Relaxed structures from a DFT study of these cases:
- the etch step (*Si)2(*SiF)CF + F(g) → (*Si)(*SiF)CF2 + *Si• (F• breaking the C-Si back bond, from the C side; C in place of the reacting Si atom) on Si(100)-(2×1), with one F on each dimer atom
- the etch step F(g) → F (on its neighbour Si), with none of the surface's bonds parted (the first reaction of F• near the C-Si back bond of (*Si)2(*SiF)CF; C in place of the reacting Si atom) on Si(100)-(2×1), with one F on each dimer atom

They can include metastable forms and reference structures, such as a clean host or a free molecule. Learned potentials proposed many of the starting structures, and made any amorphous part.

A slab (CF9H16Si55), relaxed in r2SCAN+rVV10 with the first 32 atoms held:
81
Lattice="10.8715 0 0 0 10.8715 0 0 0 25" pbc="T T F"
H 0.806 0.806 6.004
H 6.24 0.804 6
H 1.912 1.912 6.004
H 7.35 1.914 6
H 3.523 3.523 6.004
H 8.957 3.522 6
H 4.63 4.63 6.004
H 10.068 4.632 6
H 0.804 6.24 6
H 6.241 6.241 6.004
H 1.914 7.35 6
H 7.348 7.348 6.004
H 3.522 8.957 6
H 8.959 8.959 6.004
H 4.632 10.068 6
H 10.066 10.066 6.004
Si 0 0 6.927
Si 5.436 0 6.927
Si 2.718 2.718 6.927
Si 8.154 2.718 6.927
Si 0 5.436 6.927
Si 5.436 5.436 6.927
Si 2.718 8.154 6.927
Si 8.154 8.154 6.927
Si 4.077 1.359 8.286
Si 9.513 1.359 8.286
Si 1.359 4.077 8.286
Si 6.795 4.077 8.286
Si 4.077 6.795 8.286
Si 9.513 6.795 8.286
Si 1.359 9.513 8.286
Si 6.795 9.513 8.286
Si 8.136 0.01 9.641
Si 5.47 2.679 9.627
Si 10.862 2.733 9.637
Si 2.692 5.461 9.634
Si 0.007 8.144 9.64
Si 8.171 5.419 9.651
Si 5.404 8.198 9.66
Si 2.744 10.842 9.661
Si 1.352 1.347 10.932
Si 4.081 4.057 10.873
Si 6.781 6.804 10.93
Si 9.499 9.508 10.946
Si 6.805 1.346 11.067
Si 9.54 4.086 11.06
Si 1.351 6.814 11.052
Si 4.077 9.529 11.142
Si 2.724 2.733 12.219
Si 5.438 5.375 12.219
Si 8.121 8.158 12.277
Si 0.006 10.856 12.268
Si 8.191 2.694 12.424
Si 5.447 0.062 12.543
Si 0.006 5.468 12.461
Si 2.719 8.096 12.502
Si 6.793 4.118 13.622
Si 9.596 1.314 13.733
Si 1.534 4.132 13.681
Si 4.015 6.481 13.717
Si 9.433 6.852 13.734
Si 1.316 9.56 13.74
Si 4.035 1.58 13.79
Si 6.784 9.399 13.782
C 3.02 5.034 14.61
Si 2.214 0.54 14.922
Si 0.551 2.306 14.918
Si 7.619 5.874 14.924
Si 5.824 7.502 14.94
Si 10.361 8.662 14.949
Si 8.637 10.361 14.946
Si 4.068 3.528 15.272
F 2.493 5.619 15.803
F 5.267 4.058 16.177
F 2.604 0.105 16.411
F 0.102 2.691 16.402
F 3.069 2.965 16.393
F 8.048 5.478 16.41
F 5.455 7.904 16.444
F 8.263 10.775 16.448
F 10.741 8.268 16.452

A slab (CF9H16Si55, net moment 1 μB), relaxed in r2SCAN+rVV10 with the first 32 atoms held:
81
Lattice="10.8715 0 0 0 10.8715 0 0 0 25" pbc="T T F"
H 0.806 0.806 6.004
H 6.24 0.804 6
H 1.912 1.912 6.004
H 7.35 1.914 6
H 3.523 3.523 6.004
H 8.957 3.522 6
H 4.63 4.63 6.004
H 10.068 4.632 6
H 0.804 6.24 6
H 6.241 6.241 6.004
H 1.914 7.35 6
H 7.348 7.348 6.004
H 3.522 8.957 6
H 8.959 8.959 6.004
H 4.632 10.068 6
H 10.066 10.066 6.004
Si 0 0 6.927
Si 5.436 0 6.927
Si 2.718 2.718 6.927
Si 8.154 2.718 6.927
Si 0 5.436 6.927
Si 5.436 5.436 6.927
Si 2.718 8.154 6.927
Si 8.154 8.154 6.927
Si 4.077 1.359 8.286
Si 9.513 1.359 8.286
Si 1.359 4.077 8.286
Si 6.795 4.077 8.286
Si 4.077 6.795 8.286
Si 9.513 6.795 8.286
Si 1.359 9.513 8.286
Si 6.795 9.513 8.286
Si 8.134 0.011 9.642
Si 5.468 2.679 9.626
Si 10.865 2.734 9.63
Si 8.169 5.42 9.65
Si 2.692 5.461 9.634
Si 0.007 8.144 9.639
Si 5.406 8.197 9.663
Si 2.744 10.84 9.661
Si 1.347 1.343 10.928
Si 4.073 4.049 10.875
Si 6.775 6.797 10.937
Si 9.494 9.504 10.945
Si 9.549 4.087 11.048
Si 6.8 1.346 11.068
Si 1.354 6.817 11.052
Si 4.079 9.532 11.147
Si 2.709 2.728 12.218
Si 5.425 5.368 12.219
Si 8.117 8.157 12.279
Si 0.005 10.85 12.264
Si 8.215 2.685 12.399
Si 0.001 5.476 12.455
Si 2.722 8.096 12.504
Si 5.44 0.072 12.55
Si 6.865 4.157 13.583
Si 9.596 1.308 13.726
Si 1.518 4.133 13.675
Si 4.009 6.474 13.722
Si 9.446 6.871 13.742
Si 1.32 9.567 13.741
Si 4.013 1.585 13.802
Si 6.779 9.403 13.782
C 2.997 5.033 14.614
Si 2.21 0.542 14.921
Si 0.542 2.304 14.914
Si 7.649 5.899 14.923
Si 5.826 7.5 14.937
Si 10.372 8.674 14.946
Si 8.636 10.361 14.943
Si 4.019 3.517 15.278
F 2.461 5.631 15.796
F 5.295 4.038 16.075
F 2.591 0.11 16.415
F 0.089 2.69 16.397
F 8.042 5.473 16.413
F 5.456 7.896 16.443
F 8.265 10.778 16.444
F 3.067 2.995 16.45
F 10.745 8.281 16.452

A slab (CF9H16Si55, net moment 1 μB), relaxed in r2SCAN+rVV10 with the first 32 atoms held:
81
Lattice="10.8715 0 0 0 10.8715 0 0 0 25" pbc="T T F"
H 0.806 0.806 6.004
H 6.24 0.804 6
H 1.912 1.912 6.004
H 7.35 1.914 6
H 3.523 3.523 6.004
H 8.957 3.522 6
H 4.63 4.63 6.004
H 10.068 4.632 6
H 0.804 6.24 6
H 6.241 6.241 6.004
H 1.914 7.35 6
H 7.348 7.348 6.004
H 3.522 8.957 6
H 8.959 8.959 6.004
H 4.632 10.068 6
H 10.066 10.066 6.004
Si 0 0 6.927
Si 5.436 0 6.927
Si 2.718 2.718 6.927
Si 8.154 2.718 6.927
Si 0 5.436 6.927
Si 5.436 5.436 6.927
Si 2.718 8.154 6.927
Si 8.154 8.154 6.927
Si 4.077 1.359 8.286
Si 9.513 1.359 8.286
Si 1.359 4.077 8.286
Si 6.795 4.077 8.286
Si 4.077 6.795 8.286
Si 9.513 6.795 8.286
Si 1.359 9.513 8.286
Si 6.795 9.513 8.286
Si 8.132 0.019 9.646
Si 5.455 2.697 9.636
Si 2.693 5.453 9.64
Si 0.017 8.127 9.644
Si 5.42 8.17 9.636
Si 2.73 10.867 9.626
Si 10.839 2.746 9.654
Si 8.203 5.406 9.658
Si 1.338 1.352 10.922
Si 4.063 4.061 10.917
Si 6.805 6.788 10.913
Si 9.502 9.497 10.93
Si 4.079 9.536 11.032
Si 6.791 1.368 11.069
Si 9.545 4.083 11.143
Si 1.353 6.784 11.075
Si 10.843 0.001 12.25
Si 2.727 2.675 12.241
Si 5.407 5.448 12.215
Si 8.161 8.123 12.266
Si 2.688 8.209 12.399
Si 5.445 10.853 12.448
Si 8.1 2.742 12.493
Si 0.096 5.421 12.572
Si 4.221 6.911 13.554
Si 3.976 1.328 13.711
Si 9.54 1.31 13.711
Si 6.62 4.16 13.744
Si 1.256 9.546 13.713
Si 6.867 9.455 13.721
Si 1.571 3.939 13.835
Si 9.442 6.811 13.763
Si 2.162 0.449 14.939
Si 0.466 2.172 14.941
Si 4.782 3.177 14.895
Si 7.592 5.935 14.949
Si 5.924 7.683 14.934
Si 10.336 8.64 14.94
Si 8.656 10.378 14.93
C 3.054 4.157 15.205
F 3.223 5.427 15.701
F 2.599 3.43 16.308
F 2.589 0.048 16.428
F 10.853 2.531 16.424
F 5.265 2.861 16.383
F 5.475 8.075 16.417
F 10.752 8.28 16.444
F 8.253 10.769 16.429
F 7.968 5.54 16.454

A slab (CF9H16Si55, net moment 1 μB), relaxed in r2SCAN+rVV10 with the first 32 atoms held:
81
Lattice="10.8715 0 0 0 10.8715 0 0 0 25" pbc="T T F"
H 0.806 0.806 6.004
H 6.24 0.804 6
H 1.912 1.912 6.004
H 7.35 1.914 6
H 3.523 3.523 6.004
H 8.957 3.522 6
H 4.63 4.63 6.004
H 10.068 4.632 6
H 0.804 6.24 6
H 6.241 6.241 6.004
H 1.914 7.35 6
H 7.348 7.348 6.004
H 3.522 8.957 6
H 8.959 8.959 6.004
H 4.632 10.068 6
H 10.066 10.066 6.004
Si 0 0 6.927
Si 5.436 0 6.927
Si 2.718 2.718 6.927
Si 8.154 2.718 6.927
Si 0 5.436 6.927
Si 5.436 5.436 6.927
Si 2.718 8.154 6.927
Si 8.154 8.154 6.927
Si 4.077 1.359 8.286
Si 9.513 1.359 8.286
Si 1.359 4.077 8.286
Si 6.795 4.077 8.286
Si 4.077 6.795 8.286
Si 9.513 6.795 8.286
Si 1.359 9.513 8.286
Si 6.795 9.513 8.286
Si 5.472 2.68 9.622
Si 10.831 2.742 9.648
Si 8.188 5.413 9.649
Si 2.69 5.469 9.638
Si 0.01 8.143 9.638
Si 5.4 8.193 9.645
Si 2.744 10.835 9.647
Si 8.142 0.02 9.653
Si 1.347 1.337 10.912
Si 4.091 4.066 10.868
Si 6.803 6.819 10.895
Si 9.514 9.499 10.964
Si 6.799 1.352 11.076
Si 9.525 4.084 11.114
Si 1.339 6.817 11.063
Si 4.063 9.507 11.117
Si 2.719 2.714 12.172
Si 5.458 5.429 12.168
Si 10.83 0.05 12.259
Si 8.128 8.149 12.274
Si 5.43 0.024 12.486
Si 8.131 2.72 12.479
Si 0.046 5.456 12.498
Si 2.69 8.121 12.501
Si 3.986 1.477 13.699
Si 1.639 4.125 13.694
Si 6.687 4.162 13.711
Si 4.046 6.513 13.681
Si 9.443 6.854 13.736
Si 9.601 1.357 13.766
Si 6.79 9.42 13.751
Si 1.647 9.227 14.371
C 3.234 4.927 14.553
Si 4.654 3.501 14.743
Si 0.591 2.339 14.917
Si 7.622 5.937 14.927
Si 5.82 7.556 14.926
Si 8.634 10.384 14.931
Si 2.239 0.584 14.987
Si 10.303 8.644 15.007
F 2.477 8.432 15.536
F 2.886 5.279 15.872
F 4.796 3.356 16.323
F 0.165 2.739 16.406
F 8.013 5.517 16.42
F 5.447 7.961 16.424
F 8.242 10.783 16.431
F 2.695 0.444 16.52
F 10.416 8.215 16.55

A slab (CF9H16Si55, net moment 1 μB), relaxed in r2SCAN+rVV10 with the first 32 atoms held:
81
Lattice="10.8715 0 0 0 10.8715 0 0 0 25" pbc="T T F"
H 0.806 0.806 6.004
H 6.24 0.804 6
H 1.912 1.912 6.004
H 7.35 1.914 6
H 3.523 3.523 6.004
H 8.957 3.522 6
H 4.63 4.63 6.004
H 10.068 4.632 6
H 0.804 6.24 6
H 6.241 6.241 6.004
H 1.914 7.35 6
H 7.348 7.348 6.004
H 3.522 8.957 6
H 8.959 8.959 6.004
H 4.632 10.068 6
H 10.066 10.066 6.004
Si 0 0 6.927
Si 5.436 0 6.927
Si 2.718 2.718 6.927
Si 8.154 2.718 6.927
Si 0 5.436 6.927
Si 5.436 5.436 6.927
Si 2.718 8.154 6.927
Si 8.154 8.154 6.927
Si 4.077 1.359 8.286
Si 9.513 1.359 8.286
Si 1.359 4.077 8.286
Si 6.795 4.077 8.286
Si 4.077 6.795 8.286
Si 9.513 6.795 8.286
Si 1.359 9.513 8.286
Si 6.795 9.513 8.286
Si 8.132 0.019 9.647
Si 5.455 2.697 9.636
Si 2.693 5.453 9.64
Si 0.017 8.127 9.644
Si 5.42 8.17 9.637
Si 2.73 10.867 9.626
Si 10.839 2.746 9.654
Si 8.204 5.406 9.658
Si 1.338 1.352 10.922
Si 4.063 4.061 10.917
Si 6.805 6.787 10.913
Si 9.502 9.497 10.93
Si 4.078 9.535 11.031
Si 6.791 1.368 11.069
Si 9.545 4.083 11.143
Si 1.353 6.783 11.075
Si 10.843 0.001 12.249
Si 2.727 2.675 12.242
Si 5.407 5.448 12.215
Si 8.161 8.123 12.266
Si 2.688 8.209 12.399
Si 5.445 10.853 12.448
Si 8.1 2.743 12.494
Si 0.097 5.42 12.573
Si 4.22 6.91 13.555
Si 3.976 1.327 13.711
Si 9.54 1.31 13.711
Si 6.62 4.16 13.743
Si 1.255 9.545 13.713
Si 6.867 9.455 13.721
Si 1.571 3.938 13.836
Si 9.441 6.811 13.763
Si 2.162 0.448 14.938
Si 0.467 2.171 14.941
Si 4.783 3.176 14.895
Si 7.591 5.935 14.949
Si 5.923 7.683 14.934
Si 10.335 8.64 14.94
Si 8.656 10.379 14.929
C 3.055 4.156 15.206
F 3.223 5.425 15.704
F 2.599 3.426 16.307
F 2.589 0.048 16.427
F 10.853 2.529 16.424
F 5.267 2.86 16.383
F 5.474 8.074 16.418
F 10.752 8.281 16.444
F 8.253 10.77 16.428
F 7.968 5.539 16.454
